Computed values

Task: estimate the r2SCAN result for the interstitial-substitutional O-P pair (P on the Ru site) in Ru (ruthenium metal) (P63/mmc, #194) (supercell: 96 sites, separation: 1.67 Å, shared host neighbors: none, Ru neighbors of O: 4) (remark: not checked against measurements).
Answer: binding energy (positive if they attract) 1.307 eV

Q: What does transition-state theory on RPBE//r²SCAN+rVV10 give for the reaction N-SiH(NMe2)2* + NH2 → N-SiH(NH2)(NMe2)* + NMe2 (ligand's substitution by a radical; following N-H* + SiH(NMe2)3 → N-SiH(NMe2)2* + HNMe2; the grafted Si is bonded to one NH of the surface) on β-Si3N4(0001) with 6.0 surface NH2 and 6.0 surface NH species per square nanometre (A = 1.50 nm² per surface cell) (remark: not checked against measurements; a barrierless path may exist)?
A: The log10 of the rate of crossing the barrier in s⁻¹ (from the gas at 1 Torr, per free site, 100 °C) is -4.2, the log10 of the rate of crossing the barrier in s⁻¹ (from the gas at 1 Torr, per free site, 200 °C) is -2.9, the log10 of the rate of crossing the barrier in s⁻¹ (from the gas at 1 Torr, per free site, 300 °C) is -2.1 and the log10 of the rate of crossing the barrier in s⁻¹ (from the gas at 1 Torr, per free site, 400 °C) is -1.4.

Task: estimate the rev-vdW-DF2//r²SCAN+rVV10 result for the etch step ClF3(g) → ClF2 (on 1 S and 1 Zn) + F (on 1 Zn) (ClF3 breaking its Cl-F bond) on bare zinc-blende ZnS(110) (1.22 nm² cell) (remark: not checked against measurements; a barrierless path may exist).
Answer: activation barrier (from the adsorbed state) 0.08 eV, transition-state energy (relative to the separated reactants) -1.11 eV and reverse barrier 0.33 eV

Q: What does r2SCAN give for a suspended (100)-oriented film, 0.9 nm in thickness, of HfN (hafnium mononitride) (Fm-3m, #225) (at 300 K, for charge transport in the [001] direction in a slab of 4 atomic planes) (remark: not checked against measurements)?
A: The ballistic conductance per width (Fermi level shifted by -0.2 eV) is 9.37 G₀/nm, the ballistic conductance per width (Fermi level shifted by -0.1 eV) is 10.6 G₀/nm, the ballistic conductance per width (Fermi level shifted by +0.1 eV) is 12.1 G₀/nm and the ballistic conductance per width (Fermi level shifted by +0.2 eV) is 12.8 G₀/nm.

Q: What does HSE06 give for a substitutional Cr impurity at the Ga site in zinc-blende gallium(III) phosphide (charge 0, spin 3/2, about C3v symmetry, nucleus: P with 3 Ga at 2.35 to 2.38 Å and 1 Cr at 2.36 Å, 2.36 Å from the atom with the most spin, mean of 3 alike) (remark: the isotropic part lacks core polarization)?
A: The principal ³¹P hyperfine value (smallest in size) is -49.3 MHz, the principal ³¹P hyperfine value (middle in size) is -52.5 MHz and the principal ³¹P hyperfine value (largest in size) is -92.8 MHz.

Task: estimate the HSE06 result for Ti on Hf's site near the interface of monoclinic HfO2(001) on amorphous SiO2 (distance from interface 2 into m-HfO2: 0.8 Å, site bonded to 7 oxygen atoms) (remark: one site in one model; shallow levels aren't counted).
Answer: stable charge with the Fermi level at the VBM of monoclinic HfO2 0.00 e and stable charge with the Fermi level at the CBM of monoclinic HfO2 -1 e

Q: What does r2SCAN give for an H atom (of a hydroxyl; nearest O at 0.997 and 1.61 Å; its O has Zn at 1.98 Å (which has 4 O), Zn at 2.05 Å (4 O), Zn at 2.08 Å (4 O)) at interstitial H (charge +1; as a hydroxyl; nearest metals Zn at 2.4 Å, Zn at 2.4 Å, Zn at 2.5 Å, Ga at 2.6 Å and Zn at 2.6 Å) in amorphous oxide with a metal composition of In:Ga:Zn = 1:3:6 (remark: such values missed their lab check, which had only other elements; a learned potential made the glass)?
A: The quadrupole coupling C_Q of ²H is 0.193 MHz and the field-gradient asymmetry η is 0.02.

Task: estimate the r²SCAN ΔSCF on r²SCAN+rVV10 geometries result for an As atom (in a molecule with no bond to the surface; bonded to 3 C) of intact adsorbed AsEt3 on OH-terminated α-cristobalite SiO2(101) bearing 4.9 single Si–OH groups per square nanometer (coverage 0.61 × 10¹⁴ cm⁻²) (remark: not checked against measurements).
Answer: core-level As 3d5/2 binding-energy shift (relative to As bonded to 3 C in gaseous AsEt3) 0.05 eV, initial-state part of the As 3d5/2 shift (relative to As bonded to 3 C in gaseous AsEt3) 0.72 eV and final-state (screening) part of the As 3d5/2 shift (relative to As bonded to 3 C in gaseous AsEt3) -0.67 eV

Q: What does RPBE//r²SCAN+rVV10 give for a neutral Te atom on Si's site in adsorbate-free Ge-terminated Si(001) surface with 2×1 periodicity (A = 2.36 nm² per surface cell) (remark: r2SCAN+rVV10 missed its lab check; includes a rearrangement of the surface; may include the trapping of the dopant's carrier)?
A: The segregation energy from the ninth atomic layer to the third atomic layer (under a dimer row) (negative if favourable) is -0.84 eV and the segregation energy from the ninth atomic layer to the fourth atomic layer (under a dimer row) (negative if favourable) is -0.95 eV.

Q: What does r²SCAN+rVV10 on r²SCAN geometries give for the recoil ejection of F from the surface of initially clean Ge(100)-p(2×2) (asymmetric dimers) with 6.3 F/nm² added (primary knock-on atom F in the topmost position, 1 F–Ge bond to the slab, directed along the normal toward vacuum, 1.28 nm² cell, 0 K) (remark: the same calculation in r2SCAN missed its lab check on differences between elements' cohesive energies)?
A: The frozen-atom removal energy (to take neutral F far away with every atom frozen) is 4.69 eV.

Task: estimate the r²SCAN on r²SCAN+rVV10 geometries result for a surface Ga atom (bonded to 4 O, and to N of the adsorbate; 1.9 Å below the adsorbate-free surface's top heavy atom) beside the adsorbed product of the step OH* + NH3 → NH2* + H2O on hydroxyl-terminated beta-Ga2O3 (010) surface carrying 5.8 OH/nm² at terminal sites and 5.8 OH/nm² at bridging sites (coverage 0.73 × 10¹⁴ cm⁻²) (remark: the product may have lower forms).
Answer: Bader charge of Ga (ground state) 1.89 e and Bader charge of Ga (with the core hole, counting its charge) 2.27 e

Task: estimate the r2SCAN result for an O atom (bonded to 1 In and 3 Zn; 3.43 Å from the defect) at interstitial H (charge -1; as H on metal; nearest metals In at 2.0 Å, In at 2.1 Å, In at 2.8 Å, In at 3.0 Å and Zn at 3.0 Å) in amorphous In-Zn oxide (In:Zn = 2:1) (remark: such values missed their lab check; a learned potential made the glass; usually not the lowest form at this charge; includes a lasting rearrangement of the glass).
Answer: quadrupole coupling C_Q of ¹⁷O 2.47 MHz and field-gradient asymmetry η 0.78

Task: estimate the r²SCAN+rVV10 result for a free-standing (-111) film of 6 cation layers cut from monoclinic (P21/c) HfO2 (bare, doped with 2 Gd for Hf and 1 O vacancy per 44 Å² cell, dopants in the second cation layer) (remark: this method missed its lab check; includes a move of the O vacancy to the surface).
Answer: segregation energy from the film's middle (negative if favorable) -0.534 eV per Gd

Task: estimate the CCSD(T)//ωB97X-D3(BJ) result for the gas-phase electron-impact dissociative ionization Co(CO)(NO)(N2) + e⁻ → NO⁺ + Co(CO)(N2) + 2e⁻ (remark: not checked against measurements; some of this molecule's thresholds have a large triples correction).
Answer: thermochemical threshold energy at 0 K 10.81 eV

Q: What does ωB97X-D3(BJ) give for the gas-phase protolysis Pt(MeCp)(CH3)3 + HCOOH → Pt(HCOO)(MeCp)(CH3)2 + CH4?
A: The reaction entropy at 298 K and 1 bar is -41.5 J/(mol K).

Task: estimate the DD-RSH-CAM result for Ni on Al's site in Al4Sb3As (P-43m) (an ordered alloy).
Answer: distance from the Ni atom to its nearest neighbour, As (charge 0) 2.49 Å, displacement of the Ni atom from the lattice site (charge 0) 0.16 Å, distance from the Ni atom to its nearest neighbour, As (charge -1) 2.50 Å and displacement of the Ni atom from the lattice site (charge -1) 0.13 Å